Co (Fm-3m), solute In on the (111) surface, unreconstructed, with the B step (close-packed, with a triangular microfacet), on the vicinal (332) surface with terraces 11.3 Å wide, one In per 7.3 Å of step, with In in place of a top-layer Co atom in the terrace's middle | PBEsol (remark: converged only to about 0.04 eV) | change in the work function from the clean surface's -0.14 eV
hydroxylated monoclinic HfO2(001), with 7.6 bridging OH per nm², then modified (OH replaced by Cl: 5.7 per nm²), recoil ejection of HfCl from the surface, kick along the outward normal to the group HfCl as a whole with ligands that it shared with its neighbours, which has 4 Hf-O, 1 Hf-Cl and 1 Cl-Hf bonds to the surface and whose Hf lies 2.52 Å below the highest atom, 1.06 nm² cell at 0 K | r2SCAN molecular dynamics (remark: not checked against measurements) | outward kinetic energy left to the HfCl2O once it has escaped (estimated after a recoil of 14.53 eV) 0.54 eV | outward kinetic energy left to the HfCl2O once it has escaped (estimated after a recoil of 16.27 eV) 2.46 eV | outward kinetic energy left to the HfCl2O once it has escaped (estimated after a recoil of 27.12 eV) 12.73 eV
TiSi2 (Cmcm), Li migration by the vacancy mechanism, on Si's site, paired with a vacancy of Si, axes a < c < b, rich limits set by the pure elements or spontaneous vacancies, ignoring other compounds | optB86b-vdW on r2SCAN geometries (remark: the same calculation in r2SCAN missed its lab check; diffusion in real samples may be far faster) | activation energy of diffusion with equilibrium vacancies (Ti-rich) 0.82 eV | activation energy of diffusion with equilibrium vacancies (Si-rich) 1.67 eV
clean Al(111) surface, band of the rock of CH3 bonded to N (the 3rd highest in wavenumber of 3 such; one mode per cell) at the reacting site before the step SiMe3* → SiMe2* + Me* (earlier: SiMe3(NMe2) dissociates at its bond to NMe2), simulation cell of 1.1 nm² | PBEsol (remark: such values missed their lab check in r2SCAN+rVV10) | harmonic wavenumber 1048 cm-1
Ce-doped MgZnO2 (Pmc2₁) with 3.12% of the Zn sites replaced by Ce (6.6×10²⁰ cm⁻³), ordered alloy, periodic array of neutral dopants, at the undoped r2SCAN lattice, site symmetry m | r2SCAN (remark: not checked against measurements) | mean nearest-neighbor distance of Ce 2.230 Å | shortest nearest-neighbor distance of Ce 2.219 Å | longest nearest-neighbor distance of Ce 2.261 Å | displacement of Ce from the lattice site 0.11 Å | magnetic moment per dopant 1.01 μB | mean nearest-neighbor distance of the replaced atom in the undoped host 1.982 Å
aqueous H2PO4⁻ cleavage of the Si-O bond of Si(OH)2-O in a Si(OH)2O(SiH2O)4 ring cluster for SiO2, 3 added explicit waters, c(etchant) = 1 mol/L, along the associative path | ωB97M-V/SMD//B3LYP-D4 (remark: this method missed its lab check) | Gibbs energy barrier at 25 °C (largest rise from the reactants or any minimum reached first) 49.8 kJ/mol | log10 of the Eyring rate per bond in s⁻¹ (25 °C, 1 mol/L of etchant) 4.1 | log10 of the second-order Eyring rate constant per bond in L mol⁻¹ s⁻¹ (25 °C, dilute limit) 4.1
TS of the protolysis RhF6(g) + HCl(g) → RhClF5(g) + HF(g), quartet path, step 2 of 2 | ωB97X-D3(BJ) | Rh-F distance (bond that the reaction breaks) 2.61 Å | Rh-F Mayer bond order (bond that the reaction breaks) 0.20 | H-Cl distance (bond that the reaction breaks) 3.75 Å | H-Cl Mayer bond order (bond that the reaction breaks) 0.00 | Rh-Cl distance (bond that the reaction forms) 3.01 Å | Rh-Cl Mayer bond order (bond that the reaction forms) 0.22
wurtzite AlN (P63mc), Hg on Al's site, charge 0, spin 1/2, about C3v symmetry, nucleus: Al with 4 N at 1.87 to 1.89 Å, 1.89 Å from the atom with the most spin, mean of 3 alike | PBEsol on HSE06 geometries | quadrupole coupling eQVzz/h of ²⁷Al 4.22 MHz | net spin on the atom (in its Voronoi cell) 0.000 electrons
the gas-phase dissociation Hf(OMe)4(py)⁻ → Hf(OMe)3(py) + OCH3⁻, py: pyridine | ωB97M-V//ωB97X-D3(BJ) (remark: not checked against measurements) | dissociation energy at 0 K 3.37 eV
amorphous Ga-Zn-O with Ga:Zn = 5:1, O atom (neighbours Ga at 1.87 Å (which has 4 O), Ga at 1.89 Å (5 O), Ga at 2.07 Å (5 O); 4.46 Å from the defect) at an O vacancy holding one H (charge 0; as H on metal; the missing O was bonded to 3 Ga; nearest metals Ga at 1.5 Å, Ga at 2.9 Å, Ga at 3.1 Å, Ga at 3.2 Å and Ga at 3.3 Å) | r2SCAN (remark: a learned potential made the glass; this form is never the stable one in HSE06) | net s spin on the atom (in its PAW sphere) 0.009 electrons | net p spin on the atom (in its PAW sphere) 0.066 electrons
N on O's site near the interface of amorphous HfO2 on amorphous In3GaZn2O8, 6.4 Å into the amorphous In3GaZn2O8 from interface 1, at a site bonded to 1 Ga + 2 In + 1 Zn, Fermi level at the VBM of amorphous In3GaZn2O8, against N2 molecules and O2 molecules | HSE06 (remark: one site in one model; includes a wider rearrangement of the stack; not checked against measurements) | formation energy (charge +3) -0.11 eV | formation energy (charge +2) 1.03 eV | formation energy (charge +1) 3.45 eV
aqueous cleavage of the Si-C bond of SiF3-C≡CH (a cluster model of a low-k film, as made or after a plasma) by acid hydrolysis with H3O⁺, explicit solvation by 3 further H2O, 1 mol dm⁻³ etchant, associative mechanism as an alternative to the lowest route found | DLPNO-CCSD(T)/CBS//B3LYP-D4 plus ωB97M-V/SMD solvation (remark: this method missed its lab check; probably too high, as the hydronium must stay beside the bond) | Gibbs energy barrier at 25 °C (largest rise from the reactants or any minimum reached first) 146.8 kJ/mol
sphalerite-type ZnS(110) with a 2:1 mix of molecular and dissociated (SH + H) H2S, totaling one molecule per surface Zn, band of the S-H stretch of hydrogen-bonded SH2 bonded to Zn (the higher in wavenumber of 2 such; one mode per cell) at the reacting site before the step S-H* + MoO2Cl2 → S-MoO2Cl* + HCl, simulation cell of 1.2 nm² | r2SCAN+rVV10 | mean length of the stretching bonds 1.375 Å | Cartesian force constant between the bond's two atoms (along the bond) 18.5 eV/Å² | hydrogen-bond length from H to S 2.25 Å
hydroxylated (0001) surface of α-quartz SiO2 (geminal silanols, 9.7 OH/nm²), ordered monolayer of the silanetriol C7H10O3Si (O-H* + R-Si(OH)3 → O-Si(OH)2R* + H2O, R = benzyl), 4.87 × 10¹⁴ molecules/cm², 2 per cell | rev-vdW-DF2 (remark: this kind of calculation missed its lab check; such tilts were far too large; the silanes aren't cross-linked; includes a rearrangement of the surface) | mean tilt of the tails from the surface normal 22 degrees
Ti at the Ir(111)/bcc Ta(110) coincidence interface, area per solute 0.77 nm², surface cell ratio 6:5, relative rotation 19.5°, residual Ta strain 0.8% / -1.3% | PBEsol (remark: not checked against measurements; an idealized interface, with no sites tried inside the Ta) | segregation energy from a substitutional site in bulk Ir (negative if bound) (most stable site) 0.09 eV
beta-Ga2O3, Zn–C complex (Zn_Ga–C_O), charge 0, spin 1/2, on the Ga site with 4 O at a mean 1.84 Å and the O site with 3 Ga at a mean 1.87 Å, about C1 symmetry, nucleus: Ga with 3 O at 1.84 to 1.88 Å and 1 C at 1.99 Å, 1.99 Å from the atom with the most spin | DD-PBE0 on HSE06 geometries | quadrupole coupling eQVzz/h of ⁶⁹Ga -33.3 MHz | net spin on the atom (in its Voronoi cell) 0.020 electrons